With DFT-PBEsol, we obtain for CsSrRu4As4 (space group P4/mmm) a mass density of 7.19 g/cm³ and a density of states at the Fermi level of 0.40 per eV per atom.
Calculations on YBiO₄ (space group No. 15) with r2SCAN+rVV10 yield a mass density of 7.67 g/cm³ and an atomisation energy per atom of 5.32 eV/atom.
With DFT-r2SCAN, we obtain for K₆Tl₃Hg₁₀VS₂₀ (space group No. 5) a mass density of 5.25 g/cm³, a decomposition energy (negative if stable) of 33 meV atom⁻¹ and an atomisation energy per atom of 2.59 eV/atom.
With DFT-r2SCAN, we obtain for Co₃Si (space group No. 63) a mass density of 8.11 g/cm³, a decomposition energy (negative if stable) of 11 meV atom⁻¹, an atomisation energy per atom of 4.94 eV/atom and a density of states at the Fermi level of 0.47 per eV per atom.
With DFT-r2SCAN, we obtain for Lu₂GaSi₂ (space group No. 127) a mass density of 8.37 g/cm³, a decomposition energy (negative if stable) of 25 meV atom⁻¹, an atomisation energy per atom of 4.84 eV/atom and a density of states at the Fermi level of 0.29 per eV per atom.
Calculations on Pb8Tb18RuI18 (space group P-3m1) with r2SCAN+rVV10 yield a mass density of 7.30 g/cm³ and a density of states at the Fermi level of 0.22 per eV per atom.
Calculations on K₂ZrO₂(O₂) (space group No. 15) with DFT-r2SCAN yield a mass density of 3.32 g/cm³, a decomposition energy (negative if stable) of 41 meV atom⁻¹ and an atomisation energy per atom of 4.99 eV/atom.
Calculations on bismuth oxide (Bi₂O₃) (space group No. 5) with DFT-r2SCAN yield a mass density of 8.52 g/cm³, a decomposition energy (negative if stable) of 38 meV atom⁻¹ and an atomisation energy per atom of 3.86 eV/atom. In experiments on Bi2O3 (P21/c), the cohesive energy is 1735.6 kJ/mol (298.15 K, enthalpy of atomisation at 298 K). In experiments on Bi2O3 (bismite, P21/c), the density is 9200 kg/m³ (298 K).
Calculations on Al₅C₃N (space group No. 186) with DFT-r2SCAN yield a mass density of 3.02 g/cm³, a decomposition energy (negative if stable) of 55 meV atom⁻¹ and an atomisation energy per atom of 5.54 eV/atom. Experiment gives Al5C3N (P63mc) a density of 3.039 g/cm³ (X-ray density, X-ray diffraction).
Calculations on Ti₁₃Sn₈N₇ (space group No. 166) with DFT-r2SCAN yield a mass density of 6.66 g/cm³, a decomposition energy (negative if stable) of 51 meV atom⁻¹, an atomisation energy per atom of 5.40 eV/atom and a density of states at the Fermi level of 0.75 per eV per atom.
With r2SCAN+rVV10, we obtain for LaReO4F2 (space group P21/c) a mass density of 6.48 g/cm³ and an atomisation energy per atom of 6.11 eV/atom.
Calculations on LiB6N4 (space group P-3m1) with DFT-r2SCAN yield a mass density of 1.91 g/cm³, a decomposition energy (negative if stable) of 192 meV atom⁻¹, an atomisation energy per atom of 6.14 eV/atom and a density of states at the Fermi level of 0.02 per eV per atom.
Calculations on U₃Zr₂C₅ (space group No. 12) with DFT-r2SCAN yield a mass density of 10.92 g/cm³, a decomposition energy (negative if stable) of 16 meV atom⁻¹, an atomisation energy per atom of 7.13 eV/atom and a density of states at the Fermi level of 0.60 per eV per atom.
With DFT-r2SCAN, we obtain for Fe6PtInN (space group I-4m2) a mass density of 9.63 g/cm³, an atomisation energy per atom of 4.54 eV/atom and a density of states at the Fermi level of 0.631 per eV per atom.
With DFT-r2SCAN, we obtain for ScTa₂₄As₁₆S₁₆ (space group No. 6) a mass density of 9.64 g/cm³, a decomposition energy (negative if stable) of 142 meV atom⁻¹, an atomisation energy per atom of 5.87 eV/atom and a density of states at the Fermi level of 0.28 per eV per atom.
Calculations on Sn₂Nb₂O₇ (space group No. 122) with DFT-r2SCAN yield a mass density of 5.90 g/cm³, a decomposition energy (negative if stable) of 137 meV atom⁻¹ and an atomisation energy per atom of 5.80 eV/atom.